## AgCuO (P4322, no. 95), (100) slab, 4.4 Å thick film
HSEsol results
E_vac − E_CBM: 4.9 eV

## In2S3 (R-3c, no. 167), Cd_In center, 1 in every 12 substituted
DFT (LDA) results
substitutional energy: 1.4 eV